DFT results

Task: estimate the GGA-PBEsol result for orthorhombic Ni$_3$Cr [Pmmm, #47] (biaxially strained by +1.5% in the (001) plane).
Answer: net magnetization 0.00 Bohr magnetons per atom

Task: estimate the HSE result for MoVPt2S8 [P2] (remark: doubtful).
Answer: net magnetization 0.08 Bohr magnetons per atom